- rhombohedral In2LaRbCl6 (#146), +1.6% biaxial strain in the (10-10) plane: r2SCAN energy relative to the unstrained cell 0.174 meV/atom, mean in-plane stress, positive in tension 0.051 GPa